Computed values

* Ba2YNbO6 in I4/m: r²SCAN electron density of states mass 4.3 m_e, effective density of conduction states at 300 K 2.2e+20 per cm³, distance to the next conduction band 0.00 eV, hole mass 2.6 m_e, hole density of states mass 10 m_e, effective density of valence states at 300 K 8e+20 per cm³